Calculated properties

single Mo adatom on Cu(111) covered by one pseudomorphic Zn layer
functional: transition-state theory on PBEsol with r²SCAN+rVV10's prefactor
remark: not checked against measurements; functionals disagree on its spin; the added element's arrangement is assumed
Γ$_{hop}$ per path in the easiest direction at 25 °C: 84000 s⁻¹
Γ$_{hop}$ per path in the easiest direction at 100 °C: 2.6e+06 s⁻¹
Γ$_{hop}$ per path in the easiest direction at 250 °C: 1.3e+08 s⁻¹
Γ$_{hop}$ per path in the easiest direction at 400 °C: 1.1e+09 s⁻¹